Calculated properties

Formula & Symmetry & Case & Method & Result \\
\hline
ordered Hf0.5Zr0.5W2 & F-43m & tantalum-on-tungsten substitution, substitution level 1/16 & DFT-PBE & lattice constant a 7.650 Å; mean distance from the doped site to its 6 nearest neighbours 2.729 Å; change in volume per atom 0.487 % \\
intermetallic LiZn3 & P6_3/mmc & - & DFT-r2SCAN & lattice constant a 5.434 Å; lattice constant c 4.312 Å \\
Pt2Ni2SiGe3 & Pm & - & DFT-r2SCAN & lattice constant a 5.479 Å; lattice constant b 3.577 Å; lattice constant c 5.983 Å \\
4H-carborundum & P6_3mc & phosphorus-on-carbon substitution (site 2 of 2), substitution level 1/16 & DFT-PBEsol & lattice constant a 3.122 Å; lattice constant c 10.22 Å; mean distance from the doped site to its 4 nearest neighbours 2.170 Å; change in volume per atom 3.744 % \\
ordered W0.5Mo0.5Te2 & P2_1/m & bismuth-on-tellurium substitution (site 3 of 4), substitution level 1/16 & PBE+D3(BJ) & lattice constant a 6.303 Å; lattice constant b 3.480 Å; lattice constant c 13.37 Å; mean distance from the doped site to its 3 nearest neighbours 2.856 Å; change in volume per atom -0.354 % \\
GaAlO3 & Cm & - & DFT-PBE & lattice constant a 12.17 Å; lattice constant b 3.008 Å; lattice constant c 5.789 Å; density 4.671 g/cm³; mean distance to the nearest neighbour 1.842 Å; β of the conventional cell 103.9 ° \\
TiGeSi & F222 & - & DFT-PBE & lattice constant a 4.935 Å; lattice constant b 8.471 Å; lattice constant c 8.700 Å; density 5.428 g/cm³; mean distance to the nearest neighbour 2.596 Å; shortest distance between two atoms 2.594 Å \\
C15 ScNi2 & - & copper-on-nickel substitution, dopant: Cu, 25% & DFT-PBE & lattice constant a 6.974 Å; mean distance from the doped site to its 6 nearest neighbours 2.447 Å; change in volume per atom 2.401 % \\